DFT results

Calculations on a sheet of ZrSn2PtSe8 (under an in-plane biaxial strain of +1.5%) with PBEsol yield an ionization energy of 5.86 eV.
With PBEsol, we obtain for Zn4TeSe3 [P-43m, no. 215] a lowest optical phonon at the zone centre (negative if imaginary) of 65.16 cm⁻¹ and a birefringence (extraordinary less ordinary index) of 0.000.
With PBEsol, we obtain for Ga2PSb [P-4m2] a lowest optical phonon at the zone centre (negative if imaginary) of 72.40 cm⁻¹.
Calculations on TiTaO4 [Pnc2, no. 30] with PET-OMat-S (machine-learned potential) yield a bulk modulus of 202 GPa.
With PBEsol, we obtain for Zr2NbN3 [P-3m1] (-1% biaxial strain in the (0001) plane) a strain normal to the (0001) plane of 0.981 %.
With PBE, we obtain for CuH2 [P42/mnm, no. 136] a density of states within about 0.2 eV of the Fermi level of 0.158 states/eV per atom.
With r2SCAN, we obtain for CaZn2 [P6/mmm, no. 191] (biaxially strained by -2% in the (0001) plane) a lattice constant a of 4.349 Å, a lattice constant c of 3.924 Å, a density of 4.413 g/cm³, a mean distance to the nearest neighbour of 2.736 Å, a shortest distance from Zn to its first shell of neighbours of 2.511 Å and a longest distance from Zn to its first shell of neighbours of 2.511 Å.
With PBE, we obtain for Cu2InGaO4 [P-3m1] (remark: doubtful: it includes the strain energy of another functional's geometry) a formation energy of -1.13 eV per atom.